First-principles data

The (100) surface of In2AlSb2As [Imm2] (8.8 Å film) was studied in r²SCAN+D3(BJ), where its computed band gap Eg equals 1.09 eV. Within PET-OMAD-S (machine-learned potential), a (010)-oriented surface of zirconium titanium nitride ZrTi2N3 [Immm, No. 71] (t_film = 4.4 Å) is found to have a surface energy γ of 1.35 J/m^2. Within optB86b-vdW, α-titanium trichloride is found to have a density of states within about 0.2 eV of the Fermi energy of 0.672 states/eV per atom, an electron spin polarization in an energy window around EF of 99.90 % and a largest on-site spin moment of 0.833 Bohr magnetons. As measured, Mo (Im-3m) has a mean surface energy of 1.96 J/m² (solid at melting point). the (110) molybdenum surface (t_film = 17.6 Å) was studied in LDA, where its surface energy γ equals 3.30 J/m^2. A (110)-oriented slab of lead tin telluride PbSnTe2 (around 10 Å thick, {100} surface in the parent cubic setting, substitutional Pt on the outermost Sn sites) was studied in PBEsol, where its work function φ equals 4.72 eV. Within PBE, the (111) fcc ruthenium surface (t_film = 11.0 Å) is found to have a density of states within about 0.2 eV of the Fermi energy of 1.305 states/eV per atom. Within PBE, Mo-site Fe (Fe_Mo) in a sheet of tantalum molybdenum sulfide TaMoS4 (16.7% Fe doping) (remark: doubtful) is found to have a work function φ of 5.84 eV. Na2Zn3Te4 [P-43m] was studied in PBEsol, where its formation enthalpy equals -0.40 eV/atom. A (100)-oriented surface of hafnium tungsten telluride HfWTe8 [P422, No. 89] (t_film = 13.2 Å) was studied in PBE, where its work function φ equals 4.73 eV. Within PBEsol, the (11-20) Mg2AsCl surface [R3m, No. 160] (t_film = 8.7 Å) is found to have a nearest-neighbor distance averaged over all atoms of 2.474 angstrom, an extent of the slab's atomic coordinates along the surface normal of 7.515 angstrom and a minimum nearest-neighbour distance of 2.376 angstrom. A (11-20)-oriented surface of zirconium molybdenum nitride Zr3MoN4 [P-6m2, No. 187] (t_film = 4.7 Å) was studied in PBE, where its density of states within about 0.2 eV of the Fermi energy equals 0.674 states/eV per atom. Experimentally, CdS (P63mc) has an electron affinity of 4.5 eV (approximate value). Within PBE, the (10-10) wurtzite cadmium sulfide surface [P63mc, No. 186] (t_film = 14.6 Å) is found to have an electron affinity χ of 4.59 eV. the (001) rock-salt lead telluride surface (t_film = 9.7 Å) was studied in SCAN (remark: doubtful: it includes the strain energy of another functional's geometry), where its surface energy γ equals 0.25 J/m^2. Within HSE06@PBE, Si3Ge2Sn [Imm2, No. 44] is found to have a computed widest band gap in the vicinity of the Fermi level of 0.692 eV and a computed energy gap between occupied and unoccupied states of 0.692 eV. Within PBE, IrRhNiAl3 [P4mm] is found to have a formation enthalpy of -0.89 eV/atom. HfZr2N3 [P-3m1] was studied in PBEsol, where its bulk modulus B equals 275 GPa. the (11-20) Al2InBSb4 surface [R3m, No. 160] (t_film = 8.4 Å) was studied in r2SCAN, where its electron affinity χ equals 4.10 eV. The (100) surface of Mg2SnSiN4 [I-4] (9.4 Å film) was studied in HSE06, where its computed minimum vertical band gap equals 0.510 eV. the (11-20) Mo3CrC2N2 surface [P-6m2, No. 187] (t_film = 7.1 Å) was studied in r2SCAN (remark: doubtful), where its density of states within about 0.2 eV of the Fermi energy equals 0.550 states/eV per atom. titanium carbide [I4/mmm, No. 139] was studied in PBEsol, where its computed band gap Eg equals 0.00 eV. Within PET-OMat-S (machine-learned potential), V2AsP [Amm2, No. 38] is found to have an atomic volume of 14.4 Å^3/atom. the indium aluminum oxide InAlO3 [Cc, No. 9] was studied in RPBE, where its computed minimum vertical band gap equals 2.495 eV. A (11-20)-oriented surface of indium gallium arsenide InGaAs2 [P3m1, No. 156] (t_film = 10.3 Å) was studied in PBE, where its ionisation energy equals 4.97 eV. the (100) rutile tin dioxide surface [P42/mnm, No. 136] (t_film = 12.1 Å) was studied in PBE, where its nearest-neighbor distance averaged over all atoms equals 2.062 angstrom, its extent of the slab's atomic coordinates along the surface normal equals 11.81 angstrom and its minimum nearest-neighbour distance equals 2.026 angstrom.